First-principles data

| Formula | Space group | Theory | Result |
|---|---|---|---|
| Sn₃MnSe₄ | Cmmm, #65 | r²SCAN+rVV10 | mean energy of the filled selenium 4p states measured from the Fermi level -3.97 eV |
| CsTl2TeSe | P21/m | r²SCAN+rVV10 | mean energy of the filled tellurium 5s states measured from the Fermi level -10.95 eV; per-atom electron population of the occupied Te(5p) states 4.4; mean energy of the filled tellurium 5p states measured from the Fermi level -2.20 eV; per-atom electron population of the occupied Se(4p) states 4.7; mean energy of the filled selenium 4p states measured from the Fermi level -2.10 eV |
| La₆SbTe₅ | C2/m, #12 | r²SCAN+rVV10 | mean energy of the filled antimony 5p states measured from the Fermi level -2.59 eV; per-atom electron population of the occupied Te(5s) states 1.6; mean energy of the filled tellurium 5s states measured from the Fermi level -12.23 eV; per-atom electron population of the occupied Te(5p) states 4.4; mean energy of the filled tellurium 5p states measured from the Fermi level -3.99 eV |
| Y₃CBi | Cmcm, #63 | r2SCAN | mean energy of the filled bismuth 6p states measured from the Fermi level -2.84 eV |
| Bi₂PbTlCs | I4̄m2, #119 | r²SCAN+rVV10 | mean energy of the filled lead 6s states measured from the Fermi level -8.43 eV; per-atom electron population of the occupied Pb(6p) states 2.1; mean energy of the filled lead 6p states measured from the Fermi level -2.72 eV; per-atom electron population of the occupied Bi(6s) states 1.8; mean energy of the filled bismuth 6s states measured from the Fermi level -10.86 eV; per-atom electron population of the occupied Bi(6p) states 3.4 |
| Zr₂CBi | R3m, #160 | r2SCAN | mean energy of the filled bismuth 6p states measured from the Fermi level -3.47 eV |
| TiLa₃P₅ | P6₃/mcm, #193 | r2SCAN | mean energy of the filled phosphorus 3p states measured from the Fermi level -2.44 eV |
| GaY₃C | Imma, #74 | r2SCAN | mean energy of the filled carbon 2p states measured from the Fermi level -2.00 eV |